First-principles data

1. V2PdAgS4 (space group P-3m1), neutral Pd-on-S antisite (next to 1 Ag and 3 V), 32-atom cell: DFT (r2SCAN) N(E) within ~0.4 eV of EF 0.418 states/eV per atom